Simulation summary

interstitial C near the interface of nitrided SiO2 on the polar faces of 4H-SiC, 0.6 Å into the amorphous SiO2 from interface 2, the C face, (000-1), of 4H-SiC against nitrided SiO2, bonded to 1 N + 1 O + 1 Si at charge +2, bonded to 1 N + 1 O + 2 Si at charge -2 / TASK (remark: one site in one model; includes a wider rearrangement of the stack; the same calculation in HSE06 missed its lab check) / thermodynamic charge-state transition energy (0/-1) measured from the valence band top of 4H-SiC: 2.73 eV